crystal & symmetry & system & method & result \\
\hline
Cu$_3$CaO$_4$ & Pm$\bar{3}$n & - & r2SCAN meta-GGA & density 5.74 g/cm³; cohesive energy 4.54 eV/atom \\
LiNbN2 & R-3m & - & r2SCAN meta-GGA & density 5.10 g/cm³; cohesive energy 5.50 eV/atom \\
BaCrSi2O6 & P4/mmm & - & r²SCAN+U & energy above competing phases 25 meV/atom \\
NiY$_2$Ge$_3$ & P6/mmm & - & r2SCAN meta-GGA & volume 19.6 Å³/atom \\
SnAu$_2$K$_2$S$_4$ & P$\bar{1}$ & - & HSE06 hybrid DFT & calculated least direct gap 2.91 eV \\
KFe2AsS2 & Cmcm & - & HSE06 hybrid DFT & calculated band gap 1.38 eV \\
hexagonal InFeO$_3$ & - & - & HSE06 hybrid DFT & calculated band gap 3.09 eV \\
NiSe$_6$Br$_2$ & P$\bar{1}$ & - & r²SCAN+rVV10 & magnetic moment 0.00 μB/atom \\
AuPtLa & Pnma & - & r²SCAN+rVV10 & density 13.24 g/cm³; energy above competing phases -5 meV/atom; cohesive energy 5.73 eV/atom; states at Fermi level 0.39 per eV per atom \\
Pt$_4$KB$_4$ & I4/m & - & r2SCAN meta-GGA & density 11.52 g/cm³; cohesive energy 5.63 eV/atom; states at Fermi level 0.31 per eV per atom \\
W$_7$Ta$_2$Na$_2$H$_{11}$ & I$\bar{4}$m2 & - & r2SCAN meta-GGA & volume 10.3 Å³/atom \\
Ba4PbTe4S & R3m & - & r²SCAN+rVV10 & volume 39.1 Å³/atom \\
TaK$_2$SbO$_6$ & C2/m & - & r2SCAN meta-GGA & density 5.03 g/cm³; energy above competing phases 41 meV/atom; cohesive energy 5.24 eV/atom \\
IrMg$_2$H$_5$ & Cmcm & - & the Wannier-Mott model (on r²SCAN's masses and permittivity) & calculated binding energy of the exciton that the optical gap counts 0.13 eV \\
AlMgKP$_2$ & C2/m & element: K & PBEsol, harmonic & lowest optical phonon at Γ (negative if imaginary) by PBEsol 52 cm⁻¹; highest phonon at Γ without the LO shift by PBEsol 425 cm⁻¹; lowest phonon among the waves that double the cell (negative if imaginary) by PBEsol 28 cm⁻¹; most imaginary phonon (negative, or 0 if there is none) by PBEsol 0 cm⁻¹; top of the phonon spectrum by PBEsol 441 cm⁻¹; mean phonon frequency by PBEsol 221 cm⁻¹ \\
MnBaNa$_2$O$_4$F & I4/mcm & - & r2SCAN meta-GGA & largest atomic moment 1.42 μB; magnetisation 0.00 T; lead of parallel spins over the best other order -2 meV per magnetic atom \\
Zn$_3$Li$_2$NaP$_3$ & R3m & - & r²SCAN+rVV10 & calculated band gap 1.49 eV \\
VReCl6 & P31m & - & r²SCAN+rVV10 & formation energy -1.28 eV/atom \\
TcLi$_2$I$_6$ & C2/m & - & optB88-vdW & volume 33.0 Å³/atom \\
NbAg$_2$RbO$_4$ & I$\bar{4}$2m & - & HSE06 hybrid DFT & magnetic moment 0.00 μB/atom \\
Rb$_3$NiO$_6$ & P$\bar{1}$ & - & r²SCAN+U & density 3.45 g/cm³; energy above competing phases 30 meV/atom \\
Be$_2$Li$_{10}$O$_7$ & P$\bar{1}$ & - & DFT (PBE) & cohesive energy 4.38 eV/atom \\
TaTl$_2$KTe$_4$ & I$\bar{4}$2m & - & r²SCAN+rVV10 & density 6.53 g/cm³; energy above competing phases 7 meV/atom; cohesive energy 3.55 eV/atom \\
MoFe$_5$Li$_4$O$_{10}$ & C2 & - & r²SCAN+U & volume 9.6 Å³/atom \\